Simulation summary

## reaction (CH3)2NNH2* → N(CH3)2* + NH2* on Ru(0001) precovered with 2.9 tmm per nm², 1.02 nm² cell, tmm: trimethylenemethane
harmonic transition-state theory on optB88-vdW//rev-vdW-DF2 results
remark: the same calculation in rev-vdW-DF2 missed its lab check on clean surfaces' barriers; any barrier to entering the layer is left out; may be too fast, as any rise to the separated fragments isn't counted
log10 γ (reaction probability per gas-phase collision with the surface, no blocking by the layer, 300 °C): -5.0

## reaction MoCp(CO)2(NO)* → MoCp(CO)(NO)* + CO* on Mo(110) precovered with 4.6 NH per nm², supercell area of 1.75 nm²
harmonic transition-state theory on rev-vdW-DF2 results
remark: this method missed its lab check on clean surfaces' barriers; may be too fast, as any rise to the separated fragments isn't counted
log10 γ (reaction probability per gas-phase collision with the surface, no blocking by the layer, 300 °C): 0.0

## W(CH3)6* splitting into W(CH3)5* and CH3* on the (112) facet of tetragonal WSi2, Si-terminated, with 6.4 Cl per nm² preadsorbed, supercell area of 1.24 nm²
harmonic transition-state theory on r2SCAN+rVV10//rev-vdW-DF2 results
remark: the same calculation in rev-vdW-DF2 missed its lab check on clean surfaces' barriers; the layer has a lower arrangement that the search missed; the surface itself rearranges; the layer rearranges into a higher form than its reference, and a lower one may exist; may include a further rebuilding of the surface; any barrier to entering the layer is left out; no saddle, as the path falls straight to the products; may be too fast, as any rise to the separated fragments isn't counted; further bonds break past the saddle
log10 γ (reaction probability per gas-phase collision with the surface, no blocking by the layer, 300 °C): -1.1

## surface reaction O2(ad) → 2 O(ad) on Ir(111) with coadsorbed CO (7.8 nm⁻²), supercell area of 1.03 nm²
harmonic transition-state theory on RPBE//rev-vdW-DF2 results
remark: any barrier to entering the layer is left out
log10 γ (reaction probability per gas-phase collision with the surface, no blocking by the layer, 300 °C): -3.6

## the reaction AlH(CH3)2* → Al(CH3)2* + H* on Al/Sc-terminated Al3Sc(111) precovered with 8.6 Cl per nm², 1.16 nm² cell
harmonic transition-state theory on RPBE//rev-vdW-DF2 results
remark: the saddle has no imaginary mode on a rigid slab; the layer rearranges into a higher form than its reference, and a lower one may exist; any barrier to entering the layer is left out
log10 γ (reaction probability per gas-phase collision with the surface, no blocking by the layer, 300 °C): -3.9

## reaction Rh(EtCp)(cod)* → Rh(cyclo[C(CHCH3)CHCHCHCH])(cod)* + H* on Rh(211), cod: 1,5-cyclooctadiene
harmonic transition-state theory on RPBE//rev-vdW-DF2 results
log10 γ at 300 °C, γ = reaction probability per gas-surface collision: -13.7

## the reaction Ni(tmeda)Cl2* → Ni(tmeda)Cl* + Cl* on Al/Ni-terminated NiAl(110) precovered with 6.1 Cl per nm², 1.64 nm² cell, tmeda: tetramethylethylenediamine
harmonic transition-state theory on RPBE//rev-vdW-DF2 results
remark: the barrier may be too high, as the path starts above the reactants' lowest state; the layer rearranges into a higher form than its reference, and a lower one may exist; the search may have missed a lower arrangement of the layer; any barrier to entering the layer is left out; no saddle was found on the path; may be too fast, as any rise to the separated fragments isn't counted; may be bound too weakly, as this method favours another spin
log10 γ (reaction probability per gas-phase collision with the surface, no blocking by the layer, 300 °C): -16.3

## AlH(CH3)2(ads) → AlH(CH3)(ads) + CH3(ads) on Al3Ta(110) (Al termination, Br precoverage 7.2 nm⁻²), supercell area of 1.4 nm²
harmonic transition-state theory on rev-vdW-DF2 results
remark: this method missed its lab check on clean surfaces' barriers; the layer has a lower arrangement that the search missed; the surface itself rearranges; counts from the reactant's rearranged layer; the top may be too high, as its layer is in a higher form than the reactant's; may include a further rebuilding of the surface; any barrier to entering the layer is left out
log10 γ (reaction probability per gas-phase collision with the surface, no blocking by the layer, 300 °C): -2.3